Simulation summary

rubidium calcium chloride (RbCaCl3) (P4/mbm, #127) by DFT-r2SCAN → conduction-band effective mass 0.43 m₀
high-temperature hexagonal barium aluminate, biaxially strained by -2.4% in the (0001) plane by mBJ → conduction-band effective mass 0.52 m₀
Pb4SSeTe2 (P4/mmm) by DFT-r2SCAN → conduction-band effective mass 0.17 m₀
B2GaIn4N7 (Imm2, #44) by DFT (LDA) → conduction-band effective mass 0.13 m₀
H7NSSi2 (Cc, #9), +1.5% biaxial strain parallel to (001), zero out-of-plane strain by TASK → conduction-band effective mass 0.85 m₀
CaCl2HgO2Pb (Cm, #8) by DFT-PBEsol → conduction-band effective mass 0.64 m₀
Au3CsRb2Sb2 (R-3m, #166) by DFT-PBEsol → conduction-band effective mass 0.26 m₀
HfN8Si5 (F-43m, #216) by AM05 → conduction-band effective mass 0.49 m₀
Ga4Sb2SeSn (I-42m, #121) by DFT-r2SCAN (remark: doubtful: the gap is so narrow that the bands may be inverted) → conduction-band effective mass 0.02 m₀
CIAs (Pmmn) by TASK → conduction-band effective mass 1.07 m₀
alpha-cristobalite germanium dioxide, uniaxial [110] strain of -2.4%, laterally clamped by PBEsol+D3(BJ) → conduction-band effective mass 0.40 m₀
Hf2O8TiZr (P-42m, #111) by LAK → conduction-band effective mass 2.16 m₀